According to vdW-DF2, thiophene adsorbed on bare RuO2(110) (molecular adsorbate, areal density 0.85 nm⁻²) has a shortest bond from adsorbate C to surface O of 1.36 Å.